Q: What does DFT (r2SCAN) give for Hf2 S6 Zr1 (space group P$\bar{3}$1m)?
A: The high-frequency relative permittivity is 7.18, the minimum optical vibrational frequency is 56 1/cm, the maximum zone-center phonon frequency with LO-TO splitting is 333 1/cm, the largest principal refractive index is 2.94 and the largest principal value of Z*(Zr) is 6.81 e.

Q: What does DFT (r2SCAN) give for K5 O6 Re1 (space group C2/m)?
A: The high-frequency relative permittivity is 3.18, the minimum optical vibrational frequency is 16 1/cm, the maximum zone-center phonon frequency with LO-TO splitting is 757 1/cm and the K vibrational wavenumber (in phase with its own images) is 156 1/cm.

Q: What does DFT (r2SCAN) give for Pd2TeCl2 (space group C2/c)?
A: The high-frequency relative permittivity is 10.68.

Task: estimate the DFT (r2SCAN) result for NaAlBr$_4$ (sodium tetrabromoaluminate) (space group I4$_1$/a).
Answer: high-frequency relative permittivity 2.98

Task: estimate the DFT (r2SCAN) result for Ag1 Bi1 Cd1 Se3 (space group Imm2).
Answer: high-frequency relative permittivity 20.05

Task: estimate the DFT (PBEsol) result for Na$_3$BO$_3$ (sodium orthoborate) (space group P2$_1$/c).
Answer: high-frequency relative permittivity 2.51, frequency of the lowest Γ-point optical mode 70 1/cm, maximum zone-center phonon frequency with LO-TO splitting 1316 1/cm and dielectric factor 1/ε∞ − 1/ε0 in the Fröhlich coupling 0.269

Task: estimate the DFT (r2SCAN) result for Br2 Cl4 Ge3 (space group P$\bar{1}$).
Answer: high-frequency relative permittivity 4.37

When LiI (phase not stated) is measured, the electronic permittivity is 3.8 (square of refractive index).
Task: estimate the DFT (r2SCAN) result for hexagonal lithium iodide.
Answer: high-frequency relative permittivity 3.07

Q: What does DFT (r2SCAN) give for Cs1 K1 La2 O4 (space group Pm)?
A: The high-frequency relative permittivity is 3.65, the frequency of the lowest Γ-point optical mode is 48 1/cm, the maximum zone-center phonon frequency with LO-TO splitting is 483 1/cm, the average frequency ω$_{avg}$ of the polar lattice vibrations is 160 1/cm and the ionic dielectric constant ε$_{ion}$ is 15.8.

Task: estimate the DFT (r2SCAN) result for Li1 Mg1 O4 V1 (space group Imma).
Answer: high-frequency relative permittivity 3.58, minimum optical vibrational frequency 170 1/cm, maximum zone-center phonon frequency with LO-TO splitting 943 1/cm and Li vibrational wavenumber (in phase with its own images) 359 1/cm

Task: estimate the DFT (r2SCAN) result for hexagonal lithium borohydride (space group P6$_3$mc).
Answer: high-frequency relative permittivity 2.36, frequency of the lowest Γ-point optical mode -258 1/cm and maximum zone-center phonon frequency with LO-TO splitting 2563 1/cm

Q: What does DFT (r2SCAN) give for Ca2MgWO6 (space group R3)?
A: The high-frequency relative permittivity is 4.07, the frequency of the lowest Γ-point optical mode is 67 1/cm, the maximum zone-center phonon frequency with LO-TO splitting is 850 1/cm and the average frequency ω$_{avg}$ of the polar lattice vibrations is 106 1/cm.

Task: estimate the DFT (r2SCAN) result for Ca3BN3 (space group P4/mmm).
Answer: high-frequency relative permittivity 4.88, minimum optical vibrational frequency 109 1/cm, maximum zone-center phonon frequency with LO-TO splitting 1775 1/cm and dielectric factor 1/ε∞ − 1/ε0 in the Fröhlich coupling 0.141

Q: What does DFT (r2SCAN) give for Ni1 S2 Th1 (space group P3m1)?
A: The high-frequency relative permittivity is 13.99, the minimum optical vibrational frequency is 94 1/cm, the maximum zone-center phonon frequency with LO-TO splitting is 335 1/cm, the largest principal refractive index is 3.80 and the average Ni BEC is -1.29 e.

Task: estimate the DFT (r2SCAN) result for Al1 F6 Lu1 (space group R$\bar{3}$).
Answer: high-frequency relative permittivity 1.98, frequency of the lowest Γ-point optical mode 82 1/cm and maximum zone-center phonon frequency with LO-TO splitting 714 1/cm

Q: What does DFT (r2SCAN) give for Bi1 Pb2 Te4 Tl1 (space group Cmmm)?
A: The high-frequency relative permittivity is 23.96.

Task: estimate the DFT (r2SCAN) result for NaMgPO4 (space group I-4).
Answer: high-frequency relative permittivity 2.17, frequency of the lowest Γ-point optical mode 140 1/cm and maximum zone-center phonon frequency with LO-TO splitting 1136 1/cm

Task: estimate the DFT (r2SCAN) result for Ge1 Te4 Tl2 Zn1 (space group I$\bar{4}$2m).
Answer: high-frequency relative permittivity 12.61

Task: estimate the DFT (r2SCAN) result for I2 O3 Pb4 (space group C222).
Answer: high-frequency relative permittivity 6.71

Q: What does DFT (r2SCAN) give for B1 N2 Na3 (space group Immm)?
A: The high-frequency relative permittivity is 3.18, the frequency of the lowest Γ-point optical mode is 43 1/cm, the maximum zone-center phonon frequency with LO-TO splitting is 1778 1/cm and the average frequency ω$_{avg}$ of the polar lattice vibrations is 192 1/cm.

Q: What does DFT (r2SCAN) give for Cl6 Li3 Tl1 (space group C2)?
A: The high-frequency relative permittivity is 3.35.

Task: estimate the DFT (r2SCAN) result for Ag4 Ba1 Te3 (space group P4/mmm).
Answer: high-frequency relative permittivity 10.99

Task: estimate the DFT (r2SCAN) result for NaBO$_2$ (sodium metaborate) (space group P2$_1$/c).
Answer: high-frequency relative permittivity 2.15, minimum optical vibrational frequency 28 1/cm, maximum zone-center phonon frequency with LO-TO splitting 1559 1/cm and dielectric factor 1/ε∞ − 1/ε0 in the Fröhlich coupling 0.216

Q: What does DFT (r2SCAN) give for Cl10 Hf3 (space group P$\bar{1}$)?
A: The high-frequency relative permittivity is 4.07.

Task: estimate the DFT (r2SCAN) result for Ag2 Cl5 K3 (space group Imm2).
Answer: high-frequency relative permittivity 2.84, frequency of the lowest Γ-point optical mode 27 1/cm, maximum zone-center phonon frequency with LO-TO splitting 215 1/cm and average frequency ω$_{avg}$ of the polar lattice vibrations 61 1/cm

Q: What does DFT (r2SCAN) give for NbBO4 (space group I41/amd)?
A: The high-frequency relative permittivity is 5.47, the minimum optical vibrational frequency is 150 1/cm, the maximum zone-center phonon frequency with LO-TO splitting is 1143 1/cm and the dielectric factor 1/ε∞ − 1/ε0 in the Fröhlich coupling is 0.123.

Task: estimate the DFT (r2SCAN) result for Cl10 K7 Na3 (space group R$\bar{3}$m).
Answer: high-frequency relative permittivity 2.30

Q: What does DFT (r2SCAN) give for K2Sn2O3 (space group I213)?
A: The high-frequency relative permittivity is 4.59, the minimum optical vibrational frequency is 79 1/cm, the maximum zone-center phonon frequency with LO-TO splitting is 701 1/cm and the K vibrational wavenumber (in phase with its own images) is 130 1/cm.

Q: What does DFT (r2SCAN) give for I2 Pb3 S2 (space group R$\bar{3}$m)?
A: The high-frequency relative permittivity is 8.90.

Q: What does DFT (r2SCAN) give for Ge1 Pd1 S1 (space group Pca2$_1$)?
A: The high-frequency relative permittivity is 21.99, the minimum optical vibrational frequency is 112 1/cm, the maximum zone-center phonon frequency with LO-TO splitting is 354 1/cm, the largest principal refractive index is 4.83 and the average Pd BEC is -1.75 e.

Task: estimate the DFT (r2SCAN) result for B2 K3 O6 Sc1 (space group P$\bar{3}$m1).
Answer: high-frequency relative permittivity 2.78, minimum optical vibrational frequency 105 1/cm, maximum zone-center phonon frequency with LO-TO splitting 1339 1/cm and dielectric factor 1/ε∞ − 1/ε0 in the Fröhlich coupling 0.236

Measurements on PbI2 (2H, P-3m1) find an electronic permittivity of 5.9 (along c).
Q: What does DFT (r2SCAN) give for PbI$_2$ (lead iodide) (space group Pmma)?
A: The high-frequency relative permittivity is 5.72.